1. Hf₂RhAu₃ (space group P4mm), neutral Rh antisite on the Au site (next to 5 Au and 5 Hf), 24-atom cell, from the pure elements: GGA-PBEsol (remark: doubtful) formation enthalpy -0.5 eV
2. HfFeB₄ (space group Cmmm), neutral B vacancy (site 3 of 3), 24-atom cell, from the pure elements: r2SCAN+rVV10 formation enthalpy 2.1 eV
3. ordered BeSe₀.₅Te₀.₅ (space group P-4m2), neutral O at an interstitial site, 32-atom cell, from the pure elements: MACE-MPA-0 (machine-learned potential) formation enthalpy -1.4 eV
4. Nb₃Mo₃SnGe (space group R3), neutral Ge antisite on the Mo site, 32-atom cell, from the pure elements: HSE (remark: doubtful: it includes the strain energy of another functional's geometry) formation enthalpy 1.7 eV
5. CuSn₂GaO₄ (space group C2/m), neutral O vacancy (next to 1 Cu, 2 Ga and 1 Sn), 32-atom cell, from the pure elements: BEEF-vdW (remark: doubtful: it includes the strain energy of another functional's geometry) formation enthalpy 4.0 eV
6. Ga₃Al₄As₂Sb₅ (space group P1), neutral Sb antisite on the As site (site 2 of 2), 28-atom cell, from the pure elements: r²SCAN formation enthalpy 0.5 eV
7. CaI2 (space group R-3m), neutral Ca interstitial, 36-atom cell, I-rich: r2SCAN+D3(BJ) formation enthalpy 7.7 eV
8. InGa7As8 (space group Pm), neutral H interstitial, 32-atom cell, from the pure elements: HSE (remark: doubtful: it includes the strain energy of another functional's geometry) formation enthalpy 2.1 eV
9. WMnPd₁₄ (space group P4/mmm), neutral W antisite on the Pd site (site 4 of 5), 32-atom cell, from the pure elements: GGA-PBEsol formation enthalpy 0.1 eV
10. Rb₃LaCl₆ (space group R-3), neutral Rb vacancy (site 1 of 2), 30-atom cell, from the pure elements: MACE-MPA-0+D3(BJ) (machine-learned potential) formation enthalpy 3.8 eV
11. Pt4CuAl7 (space group R3m), neutral Cu-on-Al antisite (site 1 of 7), 48-atom cell, from the pure elements: GGA-PBEsol formation enthalpy 1.5 eV
12. YbCd2Sb2 (space group P-3m1), neutral He interstitial, 30-atom cell, from the pure elements: PET-OMat-S (machine-learned potential) (remark: doubtful: it relaxed to a cell whose proportions differ from the given one's by over 8%) formation enthalpy 0.1 eV